Computed values

1. tetragonal magnesium indium selenide in No. 121: HISS calculated band-gap energy 2.44 eV